## orthorhombic Sc<sub>5</sub>TiRu<sub>6</sub> (Immm, orthorhombic)
DFT-r2SCAN results
intensity reflection coefficient at 450 nm: 47 %
intensity reflection coefficient at 550 nm: 45 %
intensity reflection coefficient at 633 nm: 41 %
intensity reflection coefficient at 650 nm: 39 %

## monoclinic Tm<sub>3</sub>Cu<sub>4</sub>Sn<sub>4</sub> (C2/m, monoclinic)
DFT-r2SCAN results
intensity reflection coefficient at 450 nm: 51 %
intensity reflection coefficient at 550 nm: 50 %
intensity reflection coefficient at 633 nm: 48 %
intensity reflection coefficient at 650 nm: 49 %

## tetragonal YCu<sub>8</sub>Ga<sub>4</sub> (I4/mmm, tetragonal)
DFT-r2SCAN results
intensity reflection coefficient at 450 nm: 52 %
intensity reflection coefficient at 550 nm: 61 %
intensity reflection coefficient at 633 nm: 67 %
intensity reflection coefficient at 650 nm: 69 %

## monoclinic BaZn<sub>2</sub> (C2/c, monoclinic)
DFT-r2SCAN results
intensity reflection coefficient at 450 nm: 62 %
intensity reflection coefficient at 550 nm: 56 %
intensity reflection coefficient at 633 nm: 53 %
intensity reflection coefficient at 650 nm: 53 %

## rutile molybdenum(IV) oxide (P4<sub>2</sub>/mnm, tetragonal)
r2SCAN+U results
intensity reflection coefficient at 450 nm: 9 %
intensity reflection coefficient at 550 nm: 12 %
intensity reflection coefficient at 633 nm: 24 %
intensity reflection coefficient at 650 nm: 28 %

## hexagonal Sc<sub>6</sub>MnAl<sub>2</sub> (P-62m, hexagonal)
DFT-r2SCAN results
intensity reflection coefficient at 450 nm: 46 %
intensity reflection coefficient at 550 nm: 45 %
intensity reflection coefficient at 633 nm: 48 %
intensity reflection coefficient at 650 nm: 49 %

## hexagonal Pd<sub>3</sub>In<sub>2</sub> (P6<sub>3</sub>/mmc, hexagonal)
DFT-r2SCAN results
intensity reflection coefficient at 450 nm: 58 %
intensity reflection coefficient at 550 nm: 65 %
intensity reflection coefficient at 633 nm: 67 %
intensity reflection coefficient at 650 nm: 68 %

## tetragonal Mo<sub>2</sub>Fe (I4/mcm, tetragonal)
DFT-r2SCAN results
intensity reflection coefficient at 450 nm: 59 %
intensity reflection coefficient at 550 nm: 59 %
intensity reflection coefficient at 633 nm: 61 %
intensity reflection coefficient at 650 nm: 62 %

## orthorhombic Ba<sub>4</sub>Au<sub>3</sub>Sn (Pmm2, orthorhombic)
DFT-r2SCAN results
intensity reflection coefficient at 450 nm: 36 %
intensity reflection coefficient at 550 nm: 38 %
intensity reflection coefficient at 633 nm: 47 %
intensity reflection coefficient at 650 nm: 48 %

## rhombohedral SrCuZn<sub>2</sub> (R-3m, rhombohedral)
DFT-r2SCAN results
intensity reflection coefficient at 450 nm: 59 %
intensity reflection coefficient at 550 nm: 65 %
intensity reflection coefficient at 633 nm: 64 %
intensity reflection coefficient at 650 nm: 66 %

## tetragonal Ni<sub>6</sub>SbAs (P4/mmm, tetragonal)
DFT-r2SCAN results
intensity reflection coefficient at 450 nm: 48 %
intensity reflection coefficient at 550 nm: 60 %
intensity reflection coefficient at 633 nm: 66 %
intensity reflection coefficient at 650 nm: 66 %

## tetragonal Cs<sub>2</sub>Yb<sub>2</sub>AsP (P4mm, tetragonal)
r2SCAN+rVV10 results
intensity reflection coefficient at 450 nm: 25 %
intensity reflection coefficient at 550 nm: 21 %
intensity reflection coefficient at 633 nm: 17 %
intensity reflection coefficient at 650 nm: 16 %